Q: What does PBEsol give for V_Rh× in HfFeRhIn (space group F4̄3m, cubic) (supercell of 32 atoms) (remark: doubtful)?
A: The electronic DOS in a window of about ±0.4 eV centered on the Fermi energy is 0.709 states/eV per atom, the spin polarisation in the vicinity of the Fermi level is 0.56 %, the total magnetic moment per cell is 0.166 μ_B and the maximum site-projected spin moment is 0.607 μ_B.

Q: What does r²SCAN-L give for Mn substituting for Rh in IrRh2Pt (space group P4/mmm) (1 in 16)?
A: The electronic DOS in a window of about ±0.4 eV centered on the Fermi energy is 1.216 states/eV per atom, the spin polarisation in the vicinity of the Fermi level is 1.24 % and the maximum site-projected spin moment is 3.469 μ_B.

Q: What does r²SCAN+D3(BJ)-ATM give for V_Nb× (site 4 of 4) in Nb₄MoS₁₀ (space group R3m, rhombohedral) (supercell of 45 atoms)?
A: The electronic DOS in a window of about ±0.4 eV centered on the Fermi energy is 0.472 states/eV per atom.

Task: estimate the LDA result for Y₂PtGa₈ (space group P4/mmm, tetragonal).
Answer: electronic DOS in a window of about ±0.4 eV centered on the Fermi energy 0.354 states/eV per atom

Q: What does r2SCAN give for a neutral Mg vacancy in Ca4Mg (space group I4/m) (25-atom cell)?
A: The electronic DOS in a window of about ±0.4 eV centered on the Fermi energy is 1.077 states/eV per atom.

Q: What does r2SCAN give for Al substituting for Si in Nb4ZnSi (space group P4/mcc) (1 in 4)?
A: The electronic DOS in a window of about ±0.4 eV centered on the Fermi energy is 0.673 states/eV per atom.

Q: What does OFR2 give for Rh_Ir (next to 6 Al, 4 Ir, 2 Ru and 2 Ti) in Ti₂Ru₃Ir₃Al₄ (space group Imm2, orthorhombic) (1 of 6 replaced)?
A: The electronic DOS in a window of about ±0.4 eV centered on the Fermi energy is 0.276 states/eV per atom.

Task: estimate the optB88-vdW result for ZrNb₂N₃ (space group P6̄m2, hexagonal).
Answer: electronic DOS in a window of about ±0.4 eV centered on the Fermi energy 0.303 states/eV per atom

Task: estimate the sX-LDA result for Mg₅La₂Y (space group C2/m, monoclinic).
Answer: electronic DOS in a window of about ±0.4 eV centered on the Fermi energy 0.783 states/eV per atom

Task: estimate the PBEsol result for Mg₂Sc₃Cu (space group P4/mmm, tetragonal).
Answer: electronic DOS in a window of about ±0.4 eV centered on the Fermi energy 1.037 states/eV per atom

Q: What does r²SCAN+D3(BJ) give for V_Pd× in IrPdCuGa (space group F4̄3m, cubic) (supercell of 32 atoms)?
A: The electronic DOS in a window of about ±0.4 eV centered on the Fermi energy is 0.415 states/eV per atom.

Q: What does r2SCAN give for Nb_Si in CaF2-type cobalt disilicide (1 of 16 replaced)?
A: The electronic DOS in a window of about ±0.4 eV centered on the Fermi energy is 0.367 states/eV per atom.